Q: What does DFT (r2SCAN) give for AlBa₂Ga₃Pt₄ (P4̄m2)?
A: The unscreened free-carrier plasma energy ħω_p is 4.52 eV, the minimum unscreened plasma energy over polarizations is 2.82 eV, the energy of the lowest-lying plasmon is 12.05 eV, the plasmonic FOM (−Re ε/Im ε) at 633 nm is 0.68, the fraction of incident sunlight absorbed by an opaque specimen is 35 % and the daylight transmittance of a 10 nm film is 37 %.

Task: estimate the DFT (r2SCAN) result for AgIn₁₄Mg (P4/mmm).
Answer: unscreened free-carrier plasma energy ħω_p 7.58 eV, minimum unscreened plasma energy over polarizations 7.05 eV, energy of the lowest-lying plasmon 11.13 eV, plasmonic FOM (−Re ε/Im ε) at 633 nm 2.7, fraction of incident sunlight absorbed by an opaque specimen 10 % and daylight transmittance of a 10 nm film 14 %

Task: estimate the DFT (r2SCAN) result for Sc₄Se₃Zn (Cmmm).
Answer: unscreened free-carrier plasma energy ħω_p 2.80 eV, minimum unscreened plasma energy over polarizations 2.48 eV, energy of the lowest-lying plasmon 17.42 eV, plasmonic FOM (−Re ε/Im ε) at 633 nm 0.09, fraction of incident sunlight absorbed by an opaque specimen 52 % and daylight transmittance of a 10 nm film 45 %

Q: What does DFT (r2SCAN) give for Ir₅Mo₄Nb (P4/mmm)?
A: The unscreened free-carrier plasma energy ħω_p is 7.26 eV, the minimum unscreened plasma energy over polarizations is 5.95 eV, the fraction of incident sunlight absorbed by an opaque specimen is 34 %, the daylight transmittance of a 10 nm film is 11 %, the spectral width of the indefinite-permittivity range is 0.00 eV and the average interband ε₂ between 800 and 2500 nm is 32.

Q: What does DFT (r2SCAN) give for Ru₂YZr (P4/mmm)?
A: The unscreened free-carrier plasma energy ħω_p is 5.84 eV, the minimum unscreened plasma energy over polarizations is 5.53 eV, the energy of the lowest-lying plasmon is 11.58 eV, the plasmonic FOM (−Re ε/Im ε) at 633 nm is 0.01, the fraction of incident sunlight absorbed by an opaque specimen is 45 % and the daylight transmittance of a 10 nm film is 30 %.

Task: estimate the DFT (r2SCAN) result for AlAuCu₂Zn (P2₁/m).
Answer: unscreened free-carrier plasma energy ħω_p 6.90 eV, minimum unscreened plasma energy over polarizations 6.75 eV, energy of the lowest-lying plasmon 12.66 eV, plasmonic FOM (−Re ε/Im ε) at 633 nm 1.5, fraction of incident sunlight absorbed by an opaque specimen 23 % and daylight transmittance of a 10 nm film 36 %

Task: estimate the r²SCAN+rVV10 result for In2Bi (Immm).
Answer: unscreened free-carrier plasma energy ħω_p 8.51 eV, minimum unscreened plasma energy over polarizations 6.67 eV, energy of the lowest-lying plasmon 12.01 eV, plasmonic FOM (−Re ε/Im ε) at 633 nm 1.3, fraction of incident sunlight absorbed by an opaque specimen 18 % and daylight transmittance of a 10 nm film 18 %

Task: estimate the DFT (r2SCAN) result for SrMgZn11 (C2/m).
Answer: unscreened free-carrier plasma energy ħω_p 5.63 eV, minimum unscreened plasma energy over polarizations 4.88 eV, energy of the lowest-lying plasmon 11.50 eV, plasmonic FOM (−Re ε/Im ε) at 633 nm 0.83, fraction of incident sunlight absorbed by an opaque specimen 23 % and daylight transmittance of a 10 nm film 13 %

Q: What does DFT (r2SCAN) give for Mo₅NbV₆ (Cmmm)?
A: The unscreened free-carrier plasma energy ħω_p is 6.71 eV, the minimum unscreened plasma energy over polarizations is 6.17 eV, the energy of the lowest-lying plasmon is 11.19 eV, the plasmonic FOM (−Re ε/Im ε) at 633 nm is 0.02, the fraction of incident sunlight absorbed by an opaque specimen is 33 % and the daylight transmittance of a 10 nm film is 14 %.

Task: estimate the DFT (r2SCAN) result for Sc2HfZn2 (Cmcm).
Answer: unscreened free-carrier plasma energy ħω_p 2.90 eV, minimum unscreened plasma energy over polarizations 1.80 eV, energy of the lowest-lying plasmon 13.98 eV, fraction of incident sunlight absorbed by an opaque specimen 46 %, daylight transmittance of a 10 nm film 24 % and spectral width of the indefinite-permittivity range 0.00 eV

Q: What does r²SCAN+rVV10 give for PdPtSe₄ (C2/m)?
A: The unscreened free-carrier plasma energy ħω_p is 3.04 eV, the minimum unscreened plasma energy over polarizations is 2.78 eV, the energy of the lowest-lying plasmon is 21.29 eV, the fraction of incident sunlight absorbed by an opaque specimen is 42 %, the daylight transmittance of a 10 nm film is 18 % and the spectral width of the indefinite-permittivity range is 0.00 eV.

Task: estimate the DFT (r2SCAN) result for AuCa₆Pt₂ (Immm).
Answer: unscreened free-carrier plasma energy ħω_p 3.25 eV, minimum unscreened plasma energy over polarizations 3.10 eV, energy of the lowest-lying plasmon 3.29 eV, optical transparency window width ΔE above the plasmon 0.00 eV, plasmonic FOM (−Re ε/Im ε) at 633 nm 0.64 and fraction of incident sunlight absorbed by an opaque specimen 39 %

Task: estimate the DFT (r2SCAN) result for PS₃Sc₄ (Pm3̄m).
Answer: unscreened free-carrier plasma energy ħω_p 5.58 eV, energy of the lowest-lying plasmon 19.07 eV, plasmonic FOM (−Re ε/Im ε) at 633 nm 0.62, fraction of incident sunlight absorbed by an opaque specimen 41 %, daylight transmittance of a 10 nm film 76 % and average interband ε₂ between 800 and 2500 nm 3.0

Q: What does DFT (r2SCAN) give for Au₁₁Sc₃ (Immm)?
A: The unscreened free-carrier plasma energy ħω_p is 4.09 eV, the minimum unscreened plasma energy over polarizations is 3.84 eV, the energy of the lowest-lying plasmon is 10.27 eV, the plasmonic FOM (−Re ε/Im ε) at 633 nm is 0.43, the fraction of incident sunlight absorbed by an opaque specimen is 37 % and the daylight transmittance of a 10 nm film is 35 %.

Task: estimate the DFT (r2SCAN) result for PdAg2Au3 (Fddd).
Answer: unscreened free-carrier plasma energy ħω_p 6.61 eV, minimum unscreened plasma energy over polarizations 6.15 eV, plasmonic FOM (−Re ε/Im ε) at 633 nm 0.81, fraction of incident sunlight absorbed by an opaque specimen 28 %, daylight transmittance of a 10 nm film 38 % and spectral width of the indefinite-permittivity range 0.00 eV

Task: estimate the DFT (r2SCAN) result for SrRh2Ga3 (P6/mmm).
Answer: unscreened free-carrier plasma energy ħω_p 4.55 eV, minimum unscreened plasma energy over polarizations 3.60 eV, energy of the lowest-lying plasmon 14.36 eV, fraction of incident sunlight absorbed by an opaque specimen 44 %, daylight transmittance of a 10 nm film 35 % and spectral width of the indefinite-permittivity range 0.00 eV